| compound | symmetry | method | mean atomic volume [Å³ per atom] |
|---|---|---|---|
| K2TlRhCl6 | R-3 | r2SCAN+rVV10 | 27.6 |
| LaMgGa$_{2}$ | Pnma, #62 | DFT (r2SCAN) | 23.6 |